With HSE06 at r²SCAN's lattice, we obtain for magnesium on the silicon site (Mg_{Si}) in low quartz (SiO2) (charge -2, C2 symmetry) an average distance between the defect Mg atom and 4 neighboring O atoms of 1.886 angstrom.